According to SevenNet-l3i5 (machine-learned potential), Sn2Pb2GeSTe4 [Imm2] (biaxially strained by +0.5% in the (001) plane) has an energy relative to the unstrained structure of 0.479 meV atom⁻¹ and a direction-averaged in-plane stress σip (positive for tension) of 0.468 GPa.
According to hybrid DFT (HSE06), MgCN2 [P63/mmc] has a calculated bandgap of 4.94 eV.
According to DFT-PBEsol, monoclinic SrBiO3 has an absorption edge at α = 10 μm⁻¹ of 1.090 eV, a reflectance at 589 nm of 13.48 %, an index of refraction at 589 nm of 2.113, a 589 nm extinction coefficient of 0.281, an index of refraction at 193 nm of 1.794 and a 193 nm extinction coefficient of 1.468.
According to DFT-PBEsol, Pd4InSn2Sb [Pmm2] has a ΘD (elastic) of 221.0 K.
According to r2SCAN+rVV10, the Ta-Co compound TaCo [Pnma] has a formation energy of -0.14 eV/atom.
At the DFT-PBEsol level, the Pd-Cu-Ag-Sn compound Pd4CuAgSn2 [P4/nmm] (under 16 GPa pressure) shows a mean atomic volume of 14.5 Å³/atom.
According to DFT (LDA), MnAuSe4 (manganese gold selenide) [P2/m] (spin-parallel state) has a calculated bandgap of 0.00 eV.
According to DFT (r2SCAN), CaPdBN [P4/nmm] (biaxially strained by +2% in the (110) plane) has an εzz (z normal to the (110) plane) of -0.915 %.